{"compound": "Ti₃CN₂ (001) surface", "space_group": "#71", "system": "t_film = 4.5 Å", "method": "DFT-PBE", "average nearest-neighbor distance [Å]": 2.083, "distance between the top and bottom atomic planes of the slab [Å]": 2.971, "minimum atomic pair distance r_min [Å]": 2.047}
{"compound": "In2AlP3", "space_group": "Imm2", "system": "(010) surface, 6.1 Å film", "method": "DFT-PBEsol", "average nearest-neighbor distance [Å]": 2.439, "distance between the top and bottom atomic planes of the slab [Å]": 4.309, "minimum atomic pair distance r_min [Å]": 2.404}